Compound	Space group	Case	Functional	Remark	Result
Ge–Si bond oxidation reaction between GeH(SiH3)2-SiH3 (cluster representation of SiGe) and the aqueous H2O2/NH3 system	-	3 further explicit waters, etchant at 1 mol/L, its parts already together, multistep oxidation	r2SCAN-D4/SMD//B3LYP-D4	this method missed its lab check; the change with temperature is unreliable; ωB97M-V's barriers for Ge and SiGe are far above those from measured etch rates	log10 of the per-bond transition state theory rate in s⁻¹ at 80 °C with 1 M preformed etchant complex 2.9
the gas-phase protolysis Pt(CH3)3Cp + CH3CH2OH → Pt(CH3CH2O)(CH3)2Cp + CH4	-	-	PBE0-D3(BJ)//ωB97X-D3(BJ)	the same calculation in ωB97M-V missed its lab check on activation energies	ΔH‡(298 K) relative to separated reactants on the singlet surface 166.4 kJ/mol
the reaction CH3CH(CH3)OH* → CH3C(CH3)OH* + H* on Mo(110) precovered with 1.7 C6H6 per nm²	-	1.75 nm² cell	harmonic transition-state theory on r2SCAN+rVV10//rev-vdW-DF2	the same calculation in rev-vdW-DF2 missed its lab check on clean surfaces' barriers; any barrier to entering the layer is left out; may be too fast, as any rise to the separated fragments isn't counted	log10(reaction probability per collision from the gas) at 300 °C, site blocking by the layer ignored -3.2
glassy InGaZnO4	-	O atom (bonded to 1 In, 1 Ga and 1 Zn; 2.53 Å from the defect) at an O vacancy holding one H (charge -1; as H on metal; the missing O was bonded to 1 In and 2 Ga; nearest metals Ga at 1.7 Å, Ga at 1.8 Å, In at 2.4 Å, Zn at 2.8 Å and Zn at 3.2 Å)	LAK on r2SCAN geometries	such values missed their lab check; a learned potential made the glass; metals trap two of the electrons, and in HSE06 such forms are almost never as stable as charge +1	¹⁷O quadrupole coupling constant (C_Q) 4.72 MHz
hexagonal wurtzite ZnO(0001) surface hydroxylated with 5.6 bridge-bonded OH per nm²	-	reaction O-H* + AlMe2(OiPr) → O-AlMe(OiPr)* + CH4 (first ligand exchange), 1.08 nm² cell	r2SCAN+rVV10	the polar slab has an unscreened field	zero-point vibrational energy correction to Ea, relative to an intermediate -0.12 eV; zero-point energy correction to the transition-state energy relative to the separated reactants 0.05 eV; zero-point energy correction to the adsorption energy before reaction 0.06 eV; ZPE contribution to the overall reaction energy, with reactants and products both at infinite separation 0.06 eV
diamond cubic silicon	-	As_Si–Pt_Si, in its lowest form at each charge	hybrid DFT (HSE06)	the spin is unsure; a charge isn't stable at this strain	ε(0/-1) − E_VBM at -2% (001) biaxial strain, lowest-energy orientation 0.892 eV
beta-silicon carbide	-	Pt_i, charge +2, no free-carrier scattering, 1e20 defects/cm³, 300 K, relaxation-time approximation	HSE06 (partly with r2SCAN force constants) + T-matrix and Boltzmann transport	the same calculation in r2SCAN missed its lab check on dopants that give free carriers; the defect's scattering is probably a little low; may not be converged in the phonon mesh; from a small supercell, whose images affect the defect strongly	ν at 50% cumulative κL 5.5 THz; MFP at the 50% point of the phonon thermal conductivity accumulation function 86 nm
a single Pd adatom at an A step (with a square microfacet) of Os(0001)	-	-	r2SCAN+rVV10	this method missed its lab check on barriers	activation energy for adatom hopping on the upper terrace 0.246 eV; activation energy for adatom hopping along the foot of the step 0.718 eV; interlayer hopping barrier Ea, upper step edge → lower terrace 0.537 eV; step-edge (Ehrlich–Schwoebel) barrier for interlayer hopping, descent saddle minus terrace saddle 0.086 eV
reaction Rh(CH2CHCH2)(CO)2* → Rh(CH2CCH2)(CO)2* + H* on Si-terminated MnP-type RhSi(011) (axes b < a < c) precovered with 3.8 CH2CHCH2 per nm²	-	1.58 nm² cell	harmonic transition-state theory on optB88-vdW//rev-vdW-DF2	the same calculation in rev-vdW-DF2 missed its lab check on clean surfaces' barriers; the layer has a lower arrangement that the search missed; the surface itself rearranges; the barrier may be too low, as DFT didn't follow the whole path; any barrier to entering the layer is left out; may be too fast, as any rise to the separated fragments isn't counted	log10(reaction probability per collision from the gas) at 300 °C, site blocking by the layer ignored -5.8
cobalt disilicide (CoSi2)	Fm-3m	fluorine trapped by the silicon vacancy	DFT (r2SCAN)	not checked against measurements	log₁₀ cv for 50% F trapping at 100 °C (cv in vacancies per host atom) -15.0; log₁₀ cv for 50% F trapping at 400 °C (cv in vacancies per host atom) -8.1; log₁₀ cv for 50% F trapping at 800 °C (cv in vacancies per host atom) -4.9
hydroxylated m-HfO2(-111) with 2.3 terminal and 2.3 bridging OH groups per nm²	-	band of the O-H stretch of weakly hydrogen-bonded OH bonded to Al and Hf (one mode per cell) at the reacting site after the step O-H* + AlEt3 → O-AlEt2* + C2H6, 1.3 nm² cell	r2SCAN+rVV10	such values missed their lab check in r2SCAN+rVV10; the product may have lower forms; rough for a hydrogen-bonded group	anharmonic frequency (Morse estimate) 3522 cm-1
RuTi	Pm-3m	Mg migration by the vacancy mechanism, on Ru's site, paired with a vacancy of Ru	optB86b-vdW on r2SCAN geometries	the same calculation in r2SCAN missed its lab check; an upper bound	activation energy for diffusion with a frozen-in vacancy concentration 3.99 eV